Computed values

PBE predicts that In4AlP5 (space group R3m) (+2.4% biaxial strain in the (10-10) plane) has a c lattice constant of 52.06 angstrom, a density of 4.087 g cm⁻³, a mean nearest-neighbour distance of 2.528 angstrom, a minimum first-shell distance around P of 2.409 angstrom, a d_max from P to its first coordination shell of 2.635 angstrom and a strain perpendicular to the (10-10) plane of -1.592 %. optB88-vdW predicts that ZrTiO4 (space group Cmmm) (-0.8% biaxial strain in the (100) plane) has a cell volume per atom of 11.7 Å3/atom.